First-principles data

r2SCAN meta-GGA gives a pair made of N at the O position and an O vacancy in β-gallia in No. 12 (charge +1, on the Ga site with 4 O at 1.84 to 1.87 Å, the O site with 4 Ga at 1.87 to 2.08 Å and the O site with 4 Ga at 1.87 to 2.08 Å, atom: Ga with 4 O at 1.87 to 2.17 Å and 1 N at 1.94 Å, 1.9 Å from the defect) a ground-state partial charge on gallium from Bader analysis of 1.87 e and a Δq_Bader(Ga) relative to the pristine bulk of -0.13 e.
r2SCAN meta-GGA predicts that Ga at the Ti position in titanium disilicide in No. 70 has a QTAIM atomic charge q(Ga) of 0.24 e, a local magnetic moment on Ga of 0.0 Bohr magnetons, an Ω_rel of 3.5 Å³, a d_min(Ga-Si) of 2.63 angstrom and a d_min(Ga-Ti) of 3.18 angstrom.
r2SCAN meta-GGA predicts that As on Ga's site next to interstitial H in zinc-blende GaAs in F-43m (charge -1) has a Ga Bader charge averaged over 3 atoms located 5.2 Å from the center of the defect of 0.66 e.
r2SCAN meta-GGA predicts that an additional gallium atom in the amorphous Si₄O₅N₂ matrix (charge state +3, averaged over the lowest-energy site in each cell) (remark: a learned potential made the glass) has a Bader effective charge of Ga, positive for electron loss of 1.71 e and a total spin magnetic moment of 0 Bohr magnetons.
r2SCAN (VASP) predicts that Ga on In's site at the intrinsic stacking fault on (111) in InSb in F-43m (charge 0) has a QTAIM charge of Ga in the site adjacent to the fault plane of 0.4 e, a d_min(Ga–Sb) at the site closest to the fault plane of 2.697 angstrom, an off-center displacement of Ga at the site closest to the fault plane of 0.01 angstrom, a Bader charge of Ga far from the fault of 0.4 e, a shortest nearest-neighbour distance d(Ga–Sb) at a site remote from the fault of 2.698 angstrom and a Ga off-site displacement (far from the fault plane) of 0.00 angstrom.
r2SCAN meta-GGA predicts that a pair made of S at the N position and the H interstitial in wurtzite gallium(III) nitride (charge 0, atom: Ga with 1 H at 1.61 Å, 3 N at 1.95 to 1.96 Å and 1 S at 2.35 Å, 1.6 Å from the defect) has a ground-state partial charge on gallium from Bader analysis of 1.55 e and a Δq_Bader(Ga) relative to the pristine bulk of -0.06 e.
r2SCAN on r2SCAN+rVV10 geometries predicts that a surface Ga atom (bonded to 4 O, and to F of the adsorbate; 1.7 Å below the adsorbate-free surface's top heavy atom) beside intact adsorbed XeF2 on bare amorphous InGaZnO4 (coverage 0.86 per nm²) (remark: one small patch, and a learned potential made the glass; at best metastable, as a reacted form is lower) has an initial-state Bader charge of Ga (no core hole) of 1.90 e and a q_Bader(Ga) with the core hole (hole charge included) of 2.29 e.
r2SCAN (VASP) predicts that Ga on Al's site at the intrinsic stacking fault on (111) in AlP in F-43m (charge 0) has a QTAIM charge of Ga in the site adjacent to the fault plane of 0.9 e, a d_min(Ga–P) at the site closest to the fault plane of 2.372 angstrom, an off-center displacement of Ga at the site closest to the fault plane of 0.01 angstrom, a Bader charge of Ga far from the fault of 0.9 e, a shortest nearest-neighbour distance d(Ga–P) at a site remote from the fault of 2.371 angstrom and a Ga off-site displacement (far from the fault plane) of 0.00 angstrom.